Simulation summary

According to HSE06+D3(BJ), a Lu atom occupying a Sb lattice site (site 1 of 3) in hexagonal Sb2Te (P-3m1) (substituted fraction x = 1/24) has a substitutional energy of -1.5 eV.